DFT results

Within r2SCAN+rVV10, Bi$_7$AuGe$_8$Te$_{20}$ in #8 is found to have a ΔH$_f$ of -0.1 eV/atom.
magnesium indium sulfide in #91 was studied in r2SCAN+rVV10, where its ΔH$_f$ equals -1.1 eV/atom.
bismuth zirconium oxide (Bi$_2$ZrO$_5$) in #62 was studied in r2SCANh, where its ΔH$_f$ equals -2.1 eV/atom.
Within r2SCAN+rVV10, BiF5 in I4/m is found to have a ΔH$_f$ of -2.0 eV/atom.
Measurements on InN (P63mc) find a formation enthalpy of -4.8 kcal/mol, or -0.104 eV/atom (298 K). Within HSE06, wurtzite indium(III) nitride in #186 is found to have a ΔH$_f$ of 0.1 eV/atom.
ScNi4P2 in P42/mnm was studied in LDA, where its ΔH$_f$ equals -0.9 eV/atom.
Within r2SCAN, intermetallic Mn$_3$Zn$_{11}$ in #71 is found to have a ΔH$_f$ of 0.0 eV/atom.
Mg$_7$CrO$_2$(O$_2$)$_7$ in #1 was studied in r2SCAN, where its ΔH$_f$ equals -1.8 eV/atom.
Within r2SCAN, intermetallic Eu$_2$In$_3$Al in #156 is found to have a ΔH$_f$ of -0.6 eV/atom.
sillenite-type Bi$_{12}$GeO$_{20}$ was studied in HSE06, where its ΔH$_f$ equals -1.2 eV/atom.
Within r2SCAN+rVV10, SmCoGa4 in Cmcm is found to have a ΔH$_f$ of -0.5 eV/atom.
Within r2SCAN, Ti in Pm-3n (no spin) is found to have a ΔH$_f$ of 0.2 eV/atom.
Ge2Te3 in R-3m was studied in rev-vdW-DF2, where its ΔH$_f$ equals 0.0 eV/atom.
Within r2SCAN, Pd8Zn2P in C2/m is found to have a ΔH$_f$ of -0.4 eV/atom.
barium lutetium aluminum oxide (Ba$_7$LuAl$_{16}$O$_{32}$) in #1 was studied in r2SCAN, where its ΔH$_f$ equals -3.3 eV/atom.
Within vdW-DF-cx, Hf$_8$TaTe$_7$Se$_{32}$ in #12 is found to have a ΔH$_f$ of -0.7 eV/atom.
GeTaTe$_6$ in #12 was studied in r2SCAN+rVV10, where its ΔH$_f$ equals -0.2 eV/atom.
K2CuSb in Cmcm was studied in r2SCAN, where its ΔH$_f$ equals -0.4 eV/atom.
Within r2SCAN, LuYO2F2 in R3m is found to have a ΔH$_f$ of -4.2 eV/atom.
Gd2Ni2Zn in Immm was studied in r2SCAN, where its ΔH$_f$ equals -0.4 eV/atom.
Within r2SCAN, MnTi16C8As7 in P-6m2 (spin-paired calculation) is found to have a ΔH$_f$ of -0.9 eV/atom.
Within r2SCAN, calcium rhodium silicide (CaRh$_3$Si$_2$) in #74 is found to have a ΔH$_f$ of -1.0 eV/atom.
gold oxide (AuO) in #14 was studied in r2SCAN, where its ΔH$_f$ equals -0.1 eV/atom.
Within r2SCAN, sodium strontium niobium oxide (NaSr$_2$Nb$_2$O$_7$) in #139 is found to have a ΔH$_f$ of -3.0 eV/atom.